First-principles data

rev-vdW-DF2 run on reaction AlH3(N(CH3)3)* → AlH2(N(CH3)3)* + H* on Al-terminated RuAl(100) precovered with 7.4 CO per nm², lateral cell area: 1.07 nm² finished: Al-H bond length in the transition state (breaking bond) = 2.68 Å, magnitude of the TS imaginary frequency with the slab atoms held fixed = 871 1/cm, net atomic Bader charges summed over the adsorbate in the transition state = -0.60 e, ZPE difference between transition state and initial state = -0.09 eV